V3K3O8 in P-3m1 by r2SCAN+U → shear modulus 36 GPa, Young's modulus 90 GPa
Ruddlesden-Popper Ti2Eu3O7 by DFT-r2SCAN → shear modulus 90 GPa, Young's modulus 228 GPa
ZrHfSb in I4/mmm by DFT-r2SCAN → shear modulus 38 GPa, Young's modulus 104 GPa
Ru2Mg3La3 in C2/m by r2SCAN+rVV10 → shear modulus 22 GPa, Young's modulus 57 GPa